According to EAM (force field), tetragonal FeNi₂ intermetallic in I4/mmm has an atomic volume of 11.1 Å³/atom.
At the PBE level, monoclinic bismuth arsenide Bi₇As₃ in Cm (remark: doubtful) shows a DOS within ~0.2 eV of E_F of 0.139 states/eV per atom.
According to PBEsol, trigonal aluminum zirconium carbide Al₄ZrC₄ in P3̄m1 (-3% strain applied along the [11̄00] axis) has a DOS within ~0.4 eV of E_F of 0.120 states/eV per atom.
According to PBE, HfCr2N3 in I4/mmm has a heat of formation of -0.81 eV per atom.
According to rSCAN, a freestanding sheet of ordered Zr₀.₅Ti₀.₅Se₂ (in-plane ε_xx = ε_yy = +2%) has an E_vac − E_CBM of 5.50 eV.
According to optB86b-vdW, monoclinic chromium iron aluminum antimonide CrFeAlSb in P2₁ (+2% strain applied along the [001] axis) (remark: doubtful: the average over energy may be far from the value at the Fermi level itself, and can even change the other way) has a DOS within ~0.2 eV of E_F of 0.672 states/eV per atom and a near-E_F spin polarization of -23.74 %.
At the PBE level, GaInAsSb in P3m1 shows an elastic modulus C44 of 21.14 GPa, a VRH Poisson's ratio of 0.263, a Vickers hardness H_V from an empirical formula of 3.940 GPa, a longitudinal sound velocity v_l (polycrystalline) of 3.910 km s⁻¹, a polycrystalline transverse sound velocity of 2.218 km s⁻¹ and a θ_D^el of 236.7 K.
According to PBE, spinel cadmium gallium oxide in Fd3̄m (remark: doubtful) has a hole effective mass (harmonic mean over directions) of 1.404 m_0.
At the SevenNet-l3i5+D3(BJ) (machine-learned potential) level, rhombohedral ordered ZnS₀.₅Se₀.₅ in R3m (at 1 GPa) shows an atomic volume of 20.8 Å³/atom.
According to r2SCAN, half-Heusler YNiBi in F-43m has an atomic volume of 22.4 Å³/atom.
According to PBE, orthorhombic Al₄P₂AsSb in Pmm2 (+0.5% strain applied along the [100] axis) has a total energy per atom referenced to zero strain of 0.182 meV/atom and an axial stress under uniaxial loading (tensile positive) of 0.521 GPa.
At the r2SCAN level, orthorhombic V₉CrO₁₅F₅ in Amm2 shows a net magnetization of 0.53 μB/atom.